DFT results

Within r2SCAN meta-GGA, AgAlSnS4 (I-4) is found to have a D_calc of 3.746 g cm⁻³, a ⟨d_NN⟩ of 2.325 angstrom, a lattice parameter a of 5.787 angstrom, a cell length c of 10.11 angstrom and a mean bond length between the S site and its 3 nearest neighbours of 2.412 angstrom.
Within r2SCAN+rVV10, GeTe (I4/m) is found to have a D_calc of 4.850 g cm⁻³, a ⟨d_NN⟩ of 2.724 angstrom, a lattice parameter a of 11.82 angstrom, a cell length c of 3.927 angstrom and a mean bond length between the Te site and its 3 nearest neighbours of 2.765 angstrom. As measured, GeTe (R3m) has a density of 6.14 g/cm³.
ZrTaB₄ (P6/mmm) (1 + 1 superlattice) was studied in r2SCAN meta-GGA, where its D_calc equals 9.047 g cm⁻³, its ⟨d_NN⟩ equals 2.032 angstrom, its lattice parameter a equals 3.125 angstrom, its cell length c equals 6.845 angstrom, its avg. distance from Zr to its 12 NNs equals 2.534 angstrom and its avg. distance from Ta to its 12 NNs equals 2.440 angstrom.
Within r2SCAN meta-GGA, Ti₂S (P6₃/mmc) is found to have a D_calc of 4.406 g cm⁻³, a ⟨d_NN⟩ of 2.468 angstrom, a lattice parameter a of 3.203 angstrom, a cell length c of 10.84 angstrom and a mean bond length between the Ti site and its 3 nearest neighbours of 2.468 angstrom. Experiment gives Ti2S (Pnnm) a density of 4.8 g/cm³.
Within r2SCAN meta-GGA, GeSn3O8 (Pmmm) is found to have a D_calc of 6.715 g cm⁻³, a ⟨d_NN⟩ of 1.991 angstrom, a lattice parameter a of 3.133 angstrom, a b of 6.596 angstrom, a cell length c of 6.663 angstrom and a mean bond length between the Ge site and its 6 nearest neighbours of 1.964 angstrom.
LaAsTe (P4/nmm) was studied in GGA-PBEsol, where its D_calc equals 6.942 g cm⁻³, its ⟨d_NN⟩ equals 3.102 angstrom, its lattice parameter a equals 4.201 angstrom, its cell length c equals 9.253 angstrom and its mean bond length between the La site and its 9 nearest neighbours equals 3.196 angstrom.
Within GGA-PBEsol, Ca₂HgNP (P4/mmm) is found to have a D_calc of 5.590 g cm⁻³, a ⟨d_NN⟩ of 2.445 angstrom, a lattice parameter a of 4.761 angstrom, a cell length c of 4.268 angstrom and a mean bond length between the P site and its 12 nearest neighbours of 3.254 angstrom.
Within GGA-PBEsol, Ti2Sn (I4/mmm) is found to have a D_calc of 6.680 g cm⁻³, a ⟨d_NN⟩ of 2.841 angstrom, a lattice parameter a of 3.443 angstrom, a cell length c of 8.991 angstrom and a mean bond length between the Ti site and its 14 nearest neighbours of 3.043 angstrom.
Ti3Mo3C4N2 (P4mm) was studied in r2SCAN meta-GGA, where its D_calc equals 6.981 g cm⁻³, its ⟨d_NN⟩ equals 2.122 angstrom, its lattice parameter a equals 3.052 angstrom, its cell length c equals 12.96 angstrom and its mean bond length between the Mo site and its 6 nearest neighbours equals 2.160 angstrom.
Within r2SCAN meta-GGA, Hf₂ZrTi₃Nb₃Pd₃ (Cmm2) is found to have a D_calc of 9.288 g cm⁻³, a ⟨d_NN⟩ of 2.806 angstrom, a lattice parameter a of 4.630 angstrom, a b of 13.89 angstrom, a cell length c of 6.616 angstrom and an avg. distance from Hf to its 14 NNs of 3.057 angstrom.
Within r2SCAN meta-GGA, KTlCu₂Br₂Cl₂ (C2) is found to have a D_calc of 4.306 g cm⁻³, a ⟨d_NN⟩ of 2.439 angstrom, a lattice parameter a of 10.82 angstrom, a b of 7.908 angstrom, a cell length c of 7.657 angstrom and a β (conventional cell) of 135.0 deg.
Within GGA-PBEsol, CsMgBeCl₅ (P1) is found to have a D_calc of 2.498 g cm⁻³, a ⟨d_NN⟩ of 2.269 angstrom, a lattice parameter a of 5.620 angstrom, a b of 5.964 angstrom, a cell length c of 7.753 angstrom and an avg. distance from Be to its 4 NNs of 2.025 angstrom.